DFT results

1. underdense amorphous InGaZnO4 of density 4.75 g/cm³, Ga atom (neighbours O at 1.81, 1.82 and 1.84 Å; nearest metal In at 3.03 Å; 2.0 Å from the defect) at an O vacancy (charge +1; the missing O was bonded to 2 In and 1 Ga; nearest metals In at 1.8 Å, Ga at 2.0 Å, Zn at 3.0 Å, In at 3.1 Å and Ga at 3.4 Å): HSE06 on r2SCAN geometries (remark: a learned potential made the glass; this form is never the stable one in HSE06) site-projected s spin magnetisation (PAW sphere) 0.040 electrons, p-orbital spin population in the atom's PAW sphere 0.075 electrons, net spin of d character in the atom's projector augmented-wave sphere 0.015 electrons